| Formula | Space group | System | Theory | Remark | Result |
|---|---|---|---|---|---|
| monoclinic MgPt₂Si₂(010) surface | C2/m | d_slab = 3.4 Å | r2SCAN+SOC | doubtful: it includes the strain energy of another functional's geometry | γ_surf 1.98 J/m^2 |
| Pb2HgO2Cl2 | C2/m | (010) surface, 3.9 Å film | DFT-r2SCAN | - | mean distance to the closest neighbouring atom 2.293 Å; slab thickness d between the centres of the outermost atoms 2.046 Å; minimum interatomic distance 2.028 Å |
| monoclinic Zr₆C₅O(010) surface | C2/m | d_slab = 14.8 Å | DFT-PBEsol | - | D(E) averaged from about 0.2 eV below to about 0.2 eV above EF 0.380 states/eV per atom |
| tetragonal Mg₅La₂Y(110) surface | I4/mmm | d_slab = 12.9 Å | DFT-HSE06 | - | D(E) averaged from about 0.2 eV below to about 0.2 eV above EF 0.773 states/eV per atom |
| orthorhombic SrAg₂GeS₄ | I222 | - | DFT-r2SCAN | - | average volume per atom 22.6 Å3/atom |
| Sc3Ru3BP2 | P-62m | (10-10) surface, 22.6 Å film | DFT-PBEsol | - | γ_surf 2.28 J/m^2 |
| Co2ZnSn4 | R-3m | (10-11) surface, 10.8 Å film | HISS | doubtful: it includes the strain energy of another functional's geometry | γ_surf 1.07 J/m^2 |
| Na2PbMnCl6 | R3 | neutral Na vacancy (site 1 of 2), 30-atom cell | DFT-HSE06 | - | theoretical largest gap near EF 2.069 eV; theoretical highest occupied to lowest unoccupied eigenvalue gap 1.275 eV; cell spin magnetic moment 14 μ_B; largest atomic spin magnetic moment 4.627 μ_B |